Calculated properties

CHf$_3$N$_3$Zr$_3$ (space group Cm, no. 8) by rev-vdW-DF2 => electronic density of states near the Fermi level (within about 0.4 eV) 0.536 states/eV per atom
NiYZn$_{11}$ (space group P-1, no. 2) by HSE06 => electronic density of states near the Fermi level (within about 0.4 eV) 0.299 states/eV per atom
BaY2S3 (space group P-3m1) by r2SCAN+SOC => electronic density of states near the Fermi level (within about 0.4 eV) 0.371 states/eV per atom
Sc$_2$SnZr (space group P4/mmm, no. 123) by rMS-RPBEl => electronic density of states near the Fermi level (within about 0.4 eV) 1.315 states/eV per atom, energy of mixing ΔE$_{mix}$ (reference states: Sc$_3$Sn and Zr$_3$Sn, both in space group Pm-3m) 15.29 meV atom⁻¹
NiAl2O4 (space group I41/amd), Zr substituting for Ni, 1 in 4 by r2SCAN (remark: doubtful: the cells may be in different spin or electronic states, so their differences needn't come from the stated change) => electronic density of states near the Fermi level (within about 0.4 eV) 0.007 states/eV per atom, maximum local spin moment 1.400 μ_B
In$_2$Pd$_9$Y (space group P4/mmm, no. 123), V$_\text{Pd}^{×}$ center (site 2 of 4), 24-atom cell by r2SCAN+SOC => electronic density of states near the Fermi level (within about 0.4 eV) 0.574 states/eV per atom
Sc8Ge3BiTe4 (space group R-3m), Si substituting for Ge, 1 in 6 by r2SCAN => electronic density of states near the Fermi level (within about 0.4 eV) 0.252 states/eV per atom
CoCu$_3$Sn$_6$ (space group P3m1, no. 156) by PBEsol => electronic density of states near the Fermi level (within about 0.4 eV) 0.460 states/eV per atom, energy of mixing ΔE$_{mix}$ (reference states: Cu$_2$Sn$_3$ and Co$_2$Sn$_3$, both in space group P63/mmc) -4.829 meV atom⁻¹
CrN$_2$Nb$_2$Ta (space group P4/nmm, no. 129) by r2SCAN => electronic density of states near the Fermi level (within about 0.4 eV) 0.486 states/eV per atom
AgIn$_2$Sr (space group Cmcm, no. 63), Ag$_\text{In}^{×}$ center, 32-atom cell by r2SCAN+SOC => electronic density of states near the Fermi level (within about 0.4 eV) 0.382 states/eV per atom
IrPdNi2Si2 (space group P4mm), neutral Ni-on-Pd antisite, 24-atom cell by r2SCAN => electronic density of states near the Fermi level (within about 0.4 eV) 0.380 states/eV per atom
Ba8Bi5Se (space group I-4), neutral Ba interstitial, 28-atom cell by HSE06 => electronic density of states near the Fermi level (within about 0.4 eV) 0.007 states/eV per atom
CdAuIn (space group F-43m) by HSE06 => electronic density of states near the Fermi level (within about 0.4 eV) 0.291 states/eV per atom
Al$_3$La$_2$Pt$_4$Sn (space group P-4m2, no. 115), La$_\text{Al}^{×}$ center (4-fold site), 30-atom cell by r2SCAN => electronic density of states near the Fermi level (within about 0.4 eV) 0.532 states/eV per atom
CuGa$_2$PtSr (space group P4/nmm, no. 129), Zn$_\text{Ga}$ center (5-fold site), 12.5% Zn by TM => electronic density of states near the Fermi level (within about 0.4 eV) 0.478 states/eV per atom
kotulskite (PdTe) (space group P63/mmc) by AM05 => electronic density of states near the Fermi level (within about 0.4 eV) 0.531 states/eV per atom